First-principles data

| crystal | system | method | remark | O 1s core ionization energy (relative to the vacuum level of the surface with no adsorbate, calibrated using one experimental peak) [eV] | E_B(O 1s) − E_B(substrate O 1s) [eV] | O 1s core-level shift excluding final-state screening, relative to the same line of the substrate [eV] | final-state (screening) contribution to the O 1s binding energy shift from the substrate line [eV] |
|---|---|---|---|---|---|---|---|
| amorphous HfO2 with 6.7 OH per nm² | surface O atom (bonded to Hf, and to Hf of the adsorbate; 0.1 Å below the adsorbate-free surface's top heavy atom) beside the adsorbed product of the step O-H* + O-Hf(C5H5)(NMe2)2* → (O)2Hf(C5H5)(NMe2)* + HNMe2 (earlier: HfCp(NMe2)3 binds at O-H and loses NMe2 as HNMe2), coverage 0.84 per nm² | r²SCAN ΔSCF on r²SCAN+rVV10 geometries | its lab check passed, but had no case like this; one small patch, and a learned potential made the glass; the product may have lower forms | 533.97 | -0.38 | -0.47 | 0.09 |